DFT results

SbSe2, Te_Se (3-fold site) in a sheet, 1 of 48 replaced | PBEsol | valence band maximum below the vacuum level 5.03 eV
Cu3InO2 (space group Cmce, No. 64), (110)-oriented surface, film 11.4 angstroms in thickness | r2SCAN | valence band maximum below the vacuum level 4.47 eV
tetragonal SrCsCl3, (100)-oriented surface, film 11.6 angstroms in thickness | r2SCAN+D3(BJ) | valence band maximum below the vacuum level 7.08 eV
KScSe2, (11-20) film, about 14 Å thick (on the ordered crystal's own axes), with Rb for the outermost K | LDA | valence band maximum below the vacuum level 4.16 eV